HSE predicts that an oxygen–tin divacancy (Vac_O–Vac_Sn) in rutile SnO2 (space group #136) (charge -1, spin 1/2, about C1 symmetry, nucleus: Sn with 6 O at 1.97 to 2.10 Å, 3.82 Å from the atom with the most spin) (remark: the isotropic part lacks core polarization) has an isotropic ¹¹⁹Sn hyperfine coupling constant A_iso of 10.5 MHz and an anisotropic ¹¹⁹Sn hyperfine coupling constant b (A∥ = a + 2b) of -0.49 MHz.